Simulation summary

Task: estimate the PBEsol result for rock-salt cesium fluoride (space group Fm3̄m, cubic) (biaxially strained by +1.5% in the (001) plane).
Answer: hole mass (harmonic mean over directions) 1.765 m_e, energy relative to the unstrained cell 1.782 meV/atom and mean in-plane stress, positive in tension 0.724 GPa